DFT results

Ru(10-10) covered by cubic La(100), coincidence cell 4 / r²SCAN+rVV10 / interface separation energy 3.78 J/m2 / shortest nearest-neighbour distance across the interface 2.58 Å / contact potential across the interface -2.05 eV
MoGe<sub>2</sub>(101) covered by Lu(10-10) / r²SCAN+rVV10 / interface separation energy 3.55 J/m2 / shortest nearest-neighbour distance across the interface 2.76 Å / contact potential across the interface -1.16 eV
Fm-3m Au(110) on Pmn21 Cu2CdSiS4(010) / r²SCAN+rVV10 (remark: this method failed a lab check: work of separation) / interface separation energy 0.903 J/m2
Im-3m Na(110) on I4/m Nb5Se4(110) / r²SCAN+rVV10 / interface separation energy 0.907 J/m2 / shortest nearest-neighbour distance across the interface 2.83 Å / contact potential across the interface -0.863 eV
CuInSe<sub>2</sub>(101) covered by Ge<sub>4</sub>As<sub>2</sub>Te<sub>7</sub>(0001) / r²SCAN+rVV10 / interface separation energy 0.284 J/m2 / shortest nearest-neighbour distance across the interface 2.57 Å / dipole potential step across the interface -0.546 eV
GaSe(0001) (P6<sub>3</sub>/mmc) covered by BAs(110) / r²SCAN+rVV10 / interface separation energy 0.260 J/m2 / shortest nearest-neighbour distance across the interface 3.65 Å / dipole potential step across the interface 0.0486 eV
NiAl(110)/TaN-terminated Ta<sub>2</sub>N(10−11) interface / r²SCAN+rVV10 / work of interfacial separation per unit area 2.63 J/m2 / W<sub>ad</sub> (capped at 2γ_metal) 2.63 J/m2 / Young's contact angle 71.5 ° / interfacial distance 2.01 Å
R-3m BaTiF6(10-10) on P42/nmc HfO2(001) / r²SCAN+rVV10 / interface separation energy 1.18 J/m2 / shortest nearest-neighbour distance across the interface 1.91 Å / dipole potential step across the interface -0.674 eV
NbB<sub>2</sub>(10-11) covered by Sn(101), coincidence cell 2 / r²SCAN+rVV10 / interface separation energy 1.67 J/m2 / shortest nearest-neighbour distance across the interface 2.40 Å / contact potential across the interface -0.273 eV
Pnma IrSi(101) on F-43m InAs(110) / r²SCAN+rVV10 (remark: this method failed a lab check: work of separation) / interface separation energy 1.48 J/m2
C2/c LiTa3O8(010) on P63mc ZnO(10-10) / r²SCAN+rVV10 / interface separation energy 1.84 J/m2 / shortest nearest-neighbour distance across the interface 1.95 Å / dipole potential step across the interface 0.790 eV
NbFeSb(100) covered by Ba<sub>2</sub>SnO<sub>4</sub>(001) / r²SCAN+rVV10 / interface separation energy 1.47 J/m2 / shortest nearest-neighbour distance across the interface 1.82 Å / dipole potential step across the interface -2.12 eV
K<sub>3</sub>OI(100) covered by WN(10-10) / r²SCAN+rVV10 (remark: this method failed a lab check: work of separation) / interface separation energy 0.687 J/m2
InP(110) covered by ZrC(100) / r²SCAN+rVV10 (remark: this method failed a lab check: work of separation) / interface separation energy 0.983 J/m2
Cu<sub>2</sub>CdSiTe<sub>4</sub>(001) covered by NdGa<sub>2</sub>(10-12) / r²SCAN+rVV10 (remark: this method failed a lab check: work of separation) / interface separation energy 1.68 J/m2
CaCN<sub>2</sub>(01-12) covered by Pt(100) / r²SCAN+rVV10 (remark: this method failed a lab check: work of separation) / interface separation energy 1.32 J/m2